compound; symmetry; system; theory; remark; result
m-HfO2; -; gold interstitial defect (Au_i), charge +2, spin 1/2, about Ci symmetry, nucleus: O with 1 Au at 2.10 Å and 3 Hf at 2.18 to 2.21 Å, 2.1 Å from the atom with the most spin, mean of 2 alike; PBEsol on HSE06 geometries; this charge is never the stable one; "isotropic ¹⁷O hyperfine coupling a -43.5 MHz; axial ¹⁷O hyperfine coupling b (A∥ = a + 2b) -22.5 MHz; quadrupole coupling eQVzz/h of ¹⁷O -5.10 MHz; net spin on the atom (in its Voronoi cell) 0.137 electrons"
InGaZnO4; P2/m; complex formed by a hydrogen interstitial defect and a missing zinc atom (H_i–v_Zn), Ga and Zn ordered in rows, charge 0, spin 1/2, about C1 symmetry, nucleus: O with 1 Ga at 1.94 Å and 3 In at 2.21 to 2.23 Å, 2.67 Å from the atom with the most spin; DD-PBE0 on HSE06 geometries; this charge is never the stable one; "isotropic ¹⁷O hyperfine coupling a -5.68 MHz; axial ¹⁷O hyperfine coupling b (A∥ = a + 2b) -7.18 MHz; quadrupole coupling eQVzz/h of ¹⁷O -1.55 MHz; net spin on the atom (in its Voronoi cell) 0.038 electrons"
alpha-quartz SiO2; P3221; interstitial Pt, charge -1, spin 1/2, about C1 symmetry, nucleus: O with 2 Si at 1.61 to 1.64 Å, 3.12 Å from the atom with the most spin; PBEsol on HSE06 geometries; this charge is never the stable one; "isotropic ¹⁷O hyperfine coupling a -36.6 MHz; axial ¹⁷O hyperfine coupling b (A∥ = a + 2b) -2.69 MHz; quadrupole coupling eQVzz/h of ¹⁷O -5.20 MHz; net spin on the atom (in its Voronoi cell) 0.040 electrons"
ZnO; -; complex formed by a missing zinc atom and an indium atom occupying a zinc lattice site (VZn–InZn), charge 0, spin 1/2, about C1 symmetry, nucleus: O with 4 Zn at 1.96 to 1.99 Å, 3.01 Å from the atom with the most spin; PBEsol on HSE06 geometries; -; "isotropic ¹⁷O hyperfine coupling a -1.40 MHz; axial ¹⁷O hyperfine coupling b (A∥ = a + 2b) -6.76 MHz; quadrupole coupling eQVzz/h of ¹⁷O -0.53 MHz; net spin on the atom (in its Voronoi cell) 0.040 electrons"
alpha-Al2O3; R-3c; iron atom occupying an aluminum lattice site (FeAl), charge +1, spin 1, about C1 symmetry, nucleus: O with 1 Fe at 1.84 Å and 3 Al at 1.90 to 2.05 Å, 1.84 Å from the atom with the most spin; r²SCAN on HSE06 geometries; in a test radical the isotropic part was over 25% off the all-electron value; "isotropic ¹⁷O hyperfine coupling a -4.83 MHz; axial ¹⁷O hyperfine coupling b (A∥ = a + 2b) 4.55 MHz"
baddeleyite (ZrO2); -; lanthanum atom occupying a zirconium lattice site (LaZr), charge +1, spin 1, about C1 symmetry, nucleus: O with 1 O at 2.11 Å and 4 Zr at 2.22 to 2.45 Å, 2.11 Å from the atom with the most spin; PBEsol on HSE06 geometries; a lower, rearranged state exists; "isotropic ¹⁷O hyperfine coupling a -25.4 MHz; axial ¹⁷O hyperfine coupling b (A∥ = a + 2b) -30.3 MHz; quadrupole coupling eQVzz/h of ¹⁷O -5.71 MHz; net spin on the atom (in its Voronoi cell) 0.389 electrons"
monoclinic Ga2O3; -; missing gallium atom (VGa), charge +2, spin 3/2, on the Ga site with 4 O at a mean 1.84 Å, about C1 symmetry, nucleus: O with 2 Ga at 1.98 to 2.00 Å, with the most spin; r²SCAN on HSE06 geometries; "a lower, rearranged state exists; the state is in doubt; the ground state is unsure; in a test radical the isotropic part was over 25% off the all-electron value"; "isotropic ¹⁷O hyperfine coupling a -33.7 MHz; axial ¹⁷O hyperfine coupling b (A∥ = a + 2b) -44.3 MHz"
ordered Hf0.5Zr0.5O2; Pc; aluminum atom occupying a zirconium lattice site (AlZr), polar orthorhombic phase, Hf and Zr in alternate (001) planes, charge +1, spin 1, about C1 symmetry, nucleus: O with 2 Zr at 2.00 to 2.25 Å and 1 Hf at 2.13 Å, 2.69 Å from the atom with the most spin; PBEsol on HSE06 geometries; a lower, rearranged state exists; "isotropic ¹⁷O hyperfine coupling a -3.20 MHz; axial ¹⁷O hyperfine coupling b (A∥ = a + 2b) -5.63 MHz; quadrupole coupling eQVzz/h of ¹⁷O 1.48 MHz; net spin on the atom (in its Voronoi cell) 0.073 electrons"